First-principles data

PBEsol+DMFT gives Mn2VPO7 (Cm) a largest lasting magnetic moment of any d shell in the paramagnetic regime of 4.841 μB and a highest instantaneous on-site magnetic moment of the d electrons of 4.857 μB.
HSE06 predicts that a neutral Ni vacancy (VNi) in Pd2NiSe4 (Imma) (pure-element reservoirs, 28-atom supercell) (remark: doubtful: it includes the strain energy of another functional's geometry) has an energy of formation of 2.6 eV.